First-principles data

## CN adspecies on the Al termination of NiAl(100)
rev-vdW-DF2 results
total net Bader charge summed over the adsorbate atoms: -2.53 e
Δφ on adsorption at 1.0 nm² per adsorbate: 0.11 eV
highest harmonic vibrational frequency of the adsorbate: 1136 cm-1

## CH2N adsorbate on a Sc/Si-terminated ScSi(010) slab (bulk axes c < a < b)
rev-vdW-DF2 results
total net Bader charge summed over the adsorbate atoms: -0.80 e
Δφ on adsorption at 1.16 nm² per adsorbate: -0.03 eV
highest harmonic vibrational frequency of the adsorbate: 2927 cm-1